According to r2SCAN+rVV10, Mg3 cluster on Cu(100) (lowest flat-lying form) has a closest Mg···Mg contact within the cluster of 3.44 Å, a d_min(Cu_surf) of 2.54 Å, an overall charge state of the cluster from Bader charge analysis of 3.19 e, a μ_spin(cluster), Hirshfeld of 0.0 Bohr magnetons and an E_adh (vs. isolated cluster at its as-adsorbed geometry, positive if bound) of 6.03 eV.
At the r2SCAN+rVV10 level, Mg5 cluster on Ag(111) (lowest heaped or upright form) shows a closest Mg···Mg contact within the cluster of 2.99 Å, a d_min(Ag_surf) of 2.71 Å, a μ_spin(cluster), Hirshfeld of 0.0 Bohr magnetons and an E_adh (vs. isolated cluster at its as-adsorbed geometry, positive if bound) of 6.50 eV.
According to r2SCAN+rVV10, a 6-atom Mg cluster on β-Si3N4(10-10) with 4.5 NH2 and 4.5 NH per nm² (lowest heaped or upright form) has a closest Mg···Mg contact within the cluster of 2.91 Å, a d_min(N_surf) of 2.15 Å, an overall charge state of the cluster from Bader charge analysis of 0.51 e, a μ_spin(cluster), Hirshfeld of 0.1 Bohr magnetons and an E_adh (vs. isolated cluster at its as-adsorbed geometry, positive if bound) of 2.93 eV.